## amorphous In-Ga-Zn oxide (In:Ga:Zn = 4:1:1), O atom (of those within 4 Å) whose 1s level changes most at an O vacancy (charge +2)
r²SCAN with half a core hole results
remark: such values missed their lab check; a learned potential made the glass; some sites include a lasting rearrangement of the glass
1σ(ΔE$_{centroid}$) for O K-edge absorption over 16 sites: 0.34 eV
mean O K-edge XAS centroid shift for the 3 sites bonded to 2 In and 1 Ga, relative to the same atom in the defect-free structure: -0.16 eV
shift of the centroid of the O K-edge absorption (relative to the same atom without the defect, mean over the 3 sites where it's bonded to 2 In, 1 Ga and 1 Zn): -0.21 eV
shift of the centroid of the O K-edge absorption (relative to the same atom without the defect, mean over the 3 sites where it's bonded to 3 In): -0.28 eV